According to DD-r2SCAN, Co in an interstitial position (Co_i) in monoclinic HfO2 (space group P2_1/c) (net spin 2 μB at charge +1 and 1 μB at charge 0, in a metastable form at charge +1) (remark: the host also self-traps holes; such barriers missed their lab check, and real ones can be far lower) has a Marcus hole-capture barrier, q = 0 of 2.47 eV.
At the RPBE at r2SCAN's lattice level, C in an interstitial position (C_i) in beta-Si3N4 (charge +1, C1 symmetry, local vibrational mode: the 2nd highest of 2, mostly of atoms other than the defect's C, in a phonon gap) (remark: its lab check passed, but had no case like this; may lie within the host's longitudinal optical band) shows a harmonic frequency of 743 cm^-1.
According to r2SCAN+rVV10//rev-vdW-DF2, the cleavage of the Al–CH3CH(CH2)CH3 bond in Al(CH3CH(CH2)CH3)(acac)* to form Al(acac)* and CH3CH(CH2)CH3* on Al/Co-terminated CoAl(110) (acac: acetylacetonate) (remark: this method puts whole depositions too far uphill; the program warned about an electronic state; the slab's lower magnetic state isn't used) has a ΔEr (each adsorbed species calculated separately) of 0.14 eV.
At the RPBE on rev-vdW-DF2 geometries level, Cr/1H-TaS2 free-standing monolayer with one S2 double vacancy, both S atoms of a column removed (one Cr atom) (remark: the same calculation in r2SCAN+rVV10 missed its lab check) shows a depth of the deepest binding site below the free-atom energy (positive if bound) of 2.66 eV, an ETS − E_free atom for penetration through the sheet of -0.38 eV, a ΔE at the most stable site, relative to an adatom on the defect-free sheet of 0.23 eV and an energy difference between the penetration transition state and an adatom on the pristine sheet, positive if the transition state is higher of 2.51 eV.
According to r2SCAN+rVV10, the etch step HF(g) → F (on 3 Mo) + H (on 3 Mo) (HF breaking its H-F bond) on clean Mo(110) surface (1.12 nm² cell) has an interatomic F-H distance in the activated complex (bond cleaved by the reaction) of 1.16 Å and a lower bound on the imaginary frequency of the transition state of 1004 cm^-1.
At the DD-RSH-CAM level, Cr substituting for Al (Cr_Al) in monoclinic GaAl7N8 (space group Cm) (an ordered alloy, on the 4b site with 4 N neighbours at a mean 1.89 Å) (remark: less sure for a partly filled d or f shell; this method missed its lab check) shows a (0/+) donor level above the valence band of 2.39 eV, a (0/+) donor level below the conduction band of 3.60 eV, a (-/0) acceptor level above the valence band of 4.01 eV and a (-/0) acceptor level below the conduction band of 1.97 eV.
According to r2SCAN, an O atom (bonded to 1 Ga and 2 Zn; 2.73 Å from the defect) at interstitial H (charge -1; as a hydroxyl; nearest metals Zn at 2.3 Å, Zn at 2.4 Å, In at 2.5 Å, Zn at 2.8 Å and Zn at 3.1 Å) in a-InGaZnO (In:Ga:Zn = 1:1:2) (remark: such values missed their lab check; a learned potential made the glass; metals trap two of the electrons, and in HSE06 such forms are almost never as stable as charge +1) has a ¹⁷O C_Q of -4.15 MHz and an electric field gradient asymmetry parameter of 0.70.
At the ωB97M-V/SMD//B3LYP-D4 with 12 explicit outer waters level, the monoanion [Hf(HPO4)(OH)3(H2O)2]⁻ in water solution (octahedral, singlet, ligand bound by 1 phosphoryl O, protonated at phosphoryl O; ligand, in any protonation state: phosphate) shows a total intrinsic atomic orbital (IAO) charge on the outer waters of -0.27 e.